{"formula": "ZrHf3Si8", "sg": "Cm", "xc": "DFT-PBEsol", "⟨d⟩ from the Hf site to its 10 NNs [angstrom]": 2.767}
{"formula": "Hf2GeSi3", "sg": "C2, monoclinic", "xc": "DFT-PBEsol", "⟨d⟩ from the Hf site to its 10 NNs [angstrom]": 2.806}
{"formula": "HfW3Ge2Si6", "sg": "Cm, monoclinic", "xc": "DFT-PBEsol", "⟨d⟩ from the Hf site to its 10 NNs [angstrom]": 2.690}